Simulation summary

* single Ru adatom on a free-standing pristine 1T-TiS2 monolayer, at the preferred binding site: r2SCAN+rVV10 absolute out-of-plane displacement from the sheet mid-plane 0.94 angstrom, Ru Bader charge 0.27 e, Hirshfeld magnetic moment of Ru 0.00 μB, total spin magnetic moment 0 μB, nearest-neighbor Ru–S distance 2.27 angstrom, nearest-neighbor Ru–Ti distance 2.31 angstrom
* one Pt atom on a free-standing trigonal-prismatic (1H) WSe2 monolayer lacking one Se atom in the upper face and the Se atom directly beneath it, TS for passing through the sheet: r2SCAN+rVV10 (remark: the saddle is unconfirmed) absolute out-of-plane displacement from the sheet mid-plane 0.95 angstrom, Pt Bader charge -0.87 e, Hirshfeld magnetic moment of Pt 0.26 μB, total spin magnetic moment 2 μB, nearest-neighbor Pt–W distance 2.41 angstrom, deformation energy of the sheet 3.71 eV
* lone ruthenium (Ru) atom on free-standing pristine graphene, lattice stretched 4% in both in-plane directions, TS for passing through the sheet: r2SCAN+rVV10 absolute out-of-plane displacement from the sheet mid-plane 0.00 angstrom, Ru Bader charge 0.85 e, Hirshfeld magnetic moment of Ru 0.00 μB, total spin magnetic moment 0 μB, nearest-neighbor Ru–C distance 1.92 angstrom, deformation energy of the sheet 12.43 eV
* single Zr atom on freestanding pristine monolayer MoSe2 in the 1H phase, TS for passing through the sheet: r2SCAN+rVV10 absolute out-of-plane displacement from the sheet mid-plane 1.11 angstrom, Zr Bader charge 1.63 e, Hirshfeld magnetic moment of Zr 0.00 μB, total spin magnetic moment 0 μB, nearest-neighbor Zr–Se distance 2.45 angstrom, nearest-neighbor Zr–Mo distance 2.64 angstrom
* single W atom on freestanding pristine monolayer MoS2 in the 1H phase, TS for passing through the sheet: r2SCAN+rVV10 absolute out-of-plane displacement from the sheet mid-plane 0.38 angstrom, W Bader charge 1.12 e, Hirshfeld magnetic moment of W 0.03 μB, total spin magnetic moment 0 μB, nearest-neighbor W–S distance 2.23 angstrom, nearest-neighbor W–Mo distance 2.43 angstrom
* Sr adatom on free-standing 1H-WS2 monolayer with a W monovacancy, TS for passing through the sheet: r2SCAN+rVV10 absolute out-of-plane displacement from the sheet mid-plane 1.91 angstrom, Sr Bader charge 1.49 e, Hirshfeld magnetic moment of Sr 0.00 μB, total spin magnetic moment 0 μB, nearest-neighbor Sr–S distance 2.59 angstrom, nearest-neighbor Sr–W distance 3.75 angstrom
* one Ni atom on free-standing pristine monolayer 1H-MoS2, at 4% biaxial tension, at the transition state for passing through: r2SCAN+rVV10 absolute out-of-plane displacement from the sheet mid-plane 0.00 angstrom, Ni Bader charge 0.23 e, Hirshfeld magnetic moment of Ni 0.00 μB, total spin magnetic moment 0 μB, nearest-neighbor Ni–Mo distance 2.25 angstrom, nearest-neighbor Ni–S distance 2.44 angstrom
* single Co adatom on a free-standing pristine 1T-HfS2 monolayer, TS for passing through the sheet: r2SCAN+rVV10 absolute out-of-plane displacement from the sheet mid-plane 0.62 angstrom, Co Bader charge 0.27 e, Hirshfeld magnetic moment of Co 1.32 μB, total spin magnetic moment 1 μB, nearest-neighbor Co–S distance 2.18 angstrom, nearest-neighbor Co–Hf distance 2.37 angstrom
* one Y atom on free-standing monolayer h-BN with a six-atom hole (one ring) whose 6 rim atoms each carry one H, at the transition state for passing through: r2SCAN+rVV10 absolute out-of-plane displacement from the sheet mid-plane 0.18 angstrom, Y Bader charge 1.11 e, Hirshfeld magnetic moment of Y 1.50 μB, total spin magnetic moment 3 μB, nearest-neighbor Y–H distance 2.12 angstrom, nearest-neighbor Y–N distance 2.57 angstrom
* single Mo atom on unsupported monolayer hexagonal BN with one B vacancy at 4% equibiaxial tensile strain, TS for passing through the sheet: r2SCAN+rVV10 absolute out-of-plane displacement from the sheet mid-plane 0.00 angstrom, Mo Bader charge 1.52 e, Hirshfeld magnetic moment of Mo 2.37 μB, total spin magnetic moment 3 μB, nearest-neighbor Mo–N distance 1.87 angstrom, deformation energy of the sheet 0.64 eV
* single Sn adatom on suspended graphene with a tetravacancy made by removing one C atom and its three neighbours, each of its 6 edge atoms terminated by one H, TS for passing through the sheet: r2SCAN+rVV10 absolute out-of-plane displacement from the sheet mid-plane 0.19 angstrom, Sn Bader charge 0.97 e, Hirshfeld magnetic moment of Sn 0.00 μB, total spin magnetic moment 0 μB, nearest-neighbor Sn–C distance 2.21 angstrom, deformation energy of the sheet 3.06 eV
* B/SiO2 (one atom on a pristine free-standing hexagonal bilayer), at its deepest site: r2SCAN+rVV10 distance from the centre plane of the sheet 0.00 angstrom, Bader charge q on the B atom 0.01 e, magnetic moment in the PAW sphere of B 0.42 μB, distance d(B–O) from the guest B to the sheet's closest O 2.98 angstrom, distance d(B–Si) from the guest B to the sheet's closest Si 3.42 angstrom, largest shift in position of a sheet atom 0.05 angstrom
* single Ni atom on freestanding pristine graphene, TS for passing through the sheet: r2SCAN+rVV10 absolute out-of-plane displacement from the sheet mid-plane 0.00 angstrom, Ni Bader charge 0.79 e, nearest-neighbor Ni–C distance 1.82 angstrom, deformation energy of the sheet 13.56 eV
* one Ru atom on a free-standing trigonal-prismatic (1H) TaS2 monolayer lacking one S atom in the upper face and the S atom directly beneath it, where the adatom comes to rest: rev-vdW-DF2 (remark: the same calculation in r2SCAN+rVV10 missed its lab check) absolute out-of-plane displacement from the sheet mid-plane 1.19 angstrom
* one Mn atom on suspended graphene with a C mono-vacancy under 2% tensile biaxial strain, TS for passing through the sheet: r2SCAN+rVV10 absolute out-of-plane displacement from the sheet mid-plane 0.00 angstrom, Mn Bader charge 1.08 e, Hirshfeld magnetic moment of Mn 2.68 μB, total spin magnetic moment 3 μB, nearest-neighbor Mn–C distance 1.73 angstrom, deformation energy of the sheet 0.85 eV
* one Co atom on a free-standing 1H-MoSe2 monolayer with an Se tetravacancy, two adjacent sites vacant in both the top and bottom faces, TS for passing through the sheet: r2SCAN+rVV10 absolute out-of-plane displacement from the sheet mid-plane 1.90 angstrom, Co Bader charge 0.33 e, Hirshfeld magnetic moment of Co 1.76 μB, total spin magnetic moment 3 μB, nearest-neighbor Co–Se distance 2.23 angstrom, nearest-neighbor Co–Mo distance 2.27 angstrom
* In adatom on freestanding 1H-MoS2 (monolayer) with one Mo atom substituted by Re, TS for passing through the sheet: r2SCAN+rVV10 absolute out-of-plane displacement from the sheet mid-plane 1.35 angstrom, In Bader charge 0.97 e, Hirshfeld magnetic moment of In 0.01 μB, total spin magnetic moment 0 μB, nearest-neighbor In–S distance 2.24 angstrom, nearest-neighbor In–Re distance 2.48 angstrom
* one Li atom on a free-standing trigonal-prismatic (1H) MoSe2 monolayer lacking one Se atom in the upper face and the Se atom directly beneath it, where the adatom comes to rest: r2SCAN+rVV10 (remark: this method missed its lab check) absolute out-of-plane displacement from the sheet mid-plane 2.49 angstrom
* one Cr atom on free-standing pristine monolayer 1T-HfSe2, where it lands: r2SCAN+rVV10 (remark: this method missed its lab check) absolute out-of-plane displacement from the sheet mid-plane 2.34 angstrom
* single W adatom on suspended graphene with a tetravacancy made by removing one C atom and its three neighbours, each of its 6 edge atoms terminated by one H, where the adatom comes to rest: r2SCAN+rVV10 (remark: this method missed its lab check) absolute out-of-plane displacement from the sheet mid-plane 1.34 angstrom
* single Ir atom on unsupported monolayer hexagonal BN with one B vacancy at 6% equibiaxial tensile strain, where the adatom comes to rest: r2SCAN+rVV10 (remark: this method missed its lab check) absolute out-of-plane displacement from the sheet mid-plane 0.73 angstrom
* one Ca atom on a free-standing trigonal-prismatic (1H) WSe2 monolayer lacking one Se atom in the upper face and the Se atom directly beneath it, TS for passing through the sheet: r2SCAN+rVV10 absolute out-of-plane displacement from the sheet mid-plane 0.01 angstrom, Ca Bader charge 1.22 e, Hirshfeld magnetic moment of Ca 0.00 μB, total spin magnetic moment 0 μB, nearest-neighbor Ca–W distance 2.58 angstrom, nearest-neighbor Ca–Se distance 3.13 angstrom
* one Co atom on a free-standing graphene membrane with a F-terminated nanopore made by removing one six-membered ring, with 6 rim atoms bearing one F each, where the adatom comes to rest: r2SCAN+rVV10 (remark: this method missed its lab check) absolute out-of-plane displacement from the sheet mid-plane 1.60 angstrom
* single Au atom on freestanding pristine monolayer MoS2 in the 1H phase, where the adatom comes to rest: r2SCAN+rVV10 (remark: this method missed its lab check) absolute out-of-plane displacement from the sheet mid-plane 3.84 angstrom
* single Ga adatom on a free-standing pristine 1T-SnS2 monolayer, where the adatom comes to rest: r2SCAN+rVV10 (remark: this method missed its lab check) absolute out-of-plane displacement from the sheet mid-plane 3.25 angstrom
* Ru adatom on freestanding 1H-MoS2 (monolayer) with one Mo atom substituted by Re, TS for passing through the sheet: r2SCAN+rVV10 absolute out-of-plane displacement from the sheet mid-plane 0.18 angstrom, Ru Bader charge 0.31 e, Hirshfeld magnetic moment of Ru 0.10 μB, total spin magnetic moment 1 μB, nearest-neighbor Ru–S distance 2.24 angstrom, nearest-neighbor Ru–Re distance 2.29 angstrom
* one Na atom on a free-standing octahedral (1T) ZrS2 monolayer missing one S atom from the upper face and a nearest S atom from the lower face, TS for passing through the sheet: r2SCAN+rVV10 absolute out-of-plane displacement from the sheet mid-plane 1.88 angstrom, Na Bader charge 0.88 e, Hirshfeld magnetic moment of Na 0.00 μB, total spin magnetic moment 1 μB, nearest-neighbor Na–S distance 2.72 angstrom, nearest-neighbor Na–Zr distance 3.50 angstrom
* single Nb atom on freestanding graphene with a divacancy whose 4 edge carbons each bind a single H, where the adatom comes to rest: r2SCAN+rVV10 (remark: this method missed its lab check) absolute out-of-plane displacement from the sheet mid-plane 0.81 angstrom
* one Pd atom on a free-standing trigonal-prismatic (1H) WSe2 monolayer lacking one Se atom in the upper face and the Se atom directly beneath it, TS for passing through the sheet: r2SCAN+rVV10 absolute out-of-plane displacement from the sheet mid-plane 1.21 angstrom, Pd Bader charge -0.46 e, Hirshfeld magnetic moment of Pd 0.00 μB, total spin magnetic moment 0 μB, nearest-neighbor Pd–W distance 2.48 angstrom, deformation energy of the sheet 3.86 eV
* single Al adatom on a free-standing pristine 1T-PtSe2 monolayer, where the adatom comes to rest: r2SCAN+rVV10 (remark: this method missed its lab check) absolute out-of-plane displacement from the sheet mid-plane 2.78 angstrom
* one Ir atom on a free-standing 1H-WSe2 monolayer with an Se tetravacancy, two adjacent sites vacant in both the top and bottom faces, TS for passing through the sheet: r2SCAN+rVV10 (remark: the top is a crossing of two electronic states) absolute out-of-plane displacement from the sheet mid-plane 0.96 angstrom, Ir Bader charge -0.81 e, Hirshfeld magnetic moment of Ir 0.13 μB, total spin magnetic moment 1 μB, nearest-neighbor Ir–W distance 2.38 angstrom, nearest-neighbor Ir–Se distance 2.60 angstrom
* one iridium adatom on unsupported graphene with a 555–777 reconstructed divacancy, where the adatom comes to rest: r2SCAN+rVV10 (remark: this method missed its lab check) absolute out-of-plane displacement from the sheet mid-plane 1.76 angstrom